First-principles data

With DFT-r2SCAN, we obtain for orthorhombic ordered CdS0.5Se0.5 [Cccm] a formation energy from the elements of -0.67 eV/atom. Calculations on tetragonal LuNb2Al4 [I4/mmm] with DFT-r2SCAN yield a formation energy from the elements of -0.47 eV/atom. With DFT-PBEsol, we obtain for rhombohedral WSi3C4 [R3m] a formation energy from the elements of 0.03 eV/atom. Calculations on rhombohedral In5B3As5Sb3 [R3m] with PET-OMAD-S (machine-learned potential) yield a formation energy from the elements of 0.35 eV/atom. With rVV10, we obtain for monoclinic InBiSi2O7 [C2] (remark: doubtful: it includes the strain energy of another functional's geometry) a formation energy from the elements of -2.31 eV/atom. Calculations on Cs3KRb2S6 [Imm2] with PBEsol+D3 (remark: doubtful: it includes the strain energy of another functional's geometry) yield a formation energy from the elements of -1.20 eV/atom. With DFT-r2SCAN, we obtain for tetragonal PrIrSi [P4/nmm] a formation energy from the elements of -1.13 eV/atom. Calculations on orthorhombic MnAu2Ga [Pmmm] with WC (remark: doubtful: it includes the strain energy of another functional's geometry) yield a formation energy from the elements of -0.08 eV/atom. Calculations on Rh4CoNiAl6 [C2/m] with DFT-PBEsol yield a formation energy from the elements of -0.91 eV/atom. Calculations on Zr4PtSi4 [C2/m] with DFT-PBEsol yield a formation energy from the elements of -1.09 eV/atom. Calculations on rhombohedral PbSnZn2S4 [R3m] with mBEEF (remark: doubtful: it includes the strain energy of another functional's geometry) yield a formation energy from the elements of -0.39 eV/atom. With DFT (LDA), we obtain for CaNbB4 [P6/mmm] a formation energy from the elements of -0.62 eV/atom. With DFT-r2SCAN, we obtain for Ge2PbC2 [Ima2] a formation energy from the elements of 0.76 eV/atom. With AM05, we obtain for orthorhombic Pt3AlNi4 [Pmm2] (remark: doubtful: it includes the strain energy of another functional's geometry) a formation energy from the elements of -0.26 eV/atom. Calculations on trigonal CaYLi2Sn2 [P-3m1] with PET-MAD-S 1.6 (machine-learned potential) yield a formation energy from the elements of -0.69 eV/atom. With MS0, we obtain for tetragonal Sr2VInAl2S8 [P-42m] (remark: doubtful: it includes the strain energy of another functional's geometry) a formation energy from the elements of -1.47 eV/atom. Calculations on tetragonal Ta5W4Al [P4/mmm] with DFT-PBEsol yield a formation energy from the elements of -0.11 eV/atom. Calculations on monoclinic CaPb2O5 [C2/c] with WC (remark: doubtful: it includes the strain energy of another functional's geometry) yield a formation energy from the elements of -1.37 eV/atom. Calculations on orthorhombic Mg4Sn3S7 [Imm2] with DFT-PBEsol yield a formation energy from the elements of -0.99 eV/atom. Calculations on orthorhombic Pd5Ni7 [Cmmm] with MACE-MPA-0 (machine-learned potential) yield a formation energy from the elements of 0.05 eV/atom. Calculations on tetragonal NaHO [P4/nmm] with SevenNet-l3i5+D3(BJ) (machine-learned potential) yield a formation energy from the elements of -1.39 eV/atom. Experimentally, NaHO (Cmcm) has a formation enthalpy of -425.61 kJ/mol (298.15 K). Calculations on In4N2PAs [Amm2] with PET-MAD-S 1.6 (machine-learned potential) yield a formation energy from the elements of -0.08 eV/atom. With DFT-r2SCAN, we obtain for BaMn2In2 [I4/mmm] a formation energy from the elements of -0.19 eV/atom. With PET-OMat-S (machine-learned potential), we obtain for orthorhombic ErCoAlGa [Cmc2_1] a formation energy from the elements of -0.54 eV/atom.